First-principles data

Task: estimate the HSE06 hybrid DFT result for a substitutional B dopant adjacent to a substitutional Ga dopant in diamond cubic Si (space group Fd-3m) (charge -1, spin 1/2, about C3v symmetry, nucleus: Si with 4 Si at 2.36 to 2.37 Å, 6.08 Å from the atom with the most spin, mean of 3 alike) (remark: probably depends on the cell's size; the isotropic part lacks core polarization).
Answer: ²⁹Si principal hyperfine coupling constant (smallest in magnitude) -2.03 MHz, median-magnitude eigenvalue of A(²⁹Si) -2.19 MHz and largest-magnitude principal value of the ²⁹Si hyperfine tensor -12.2 MHz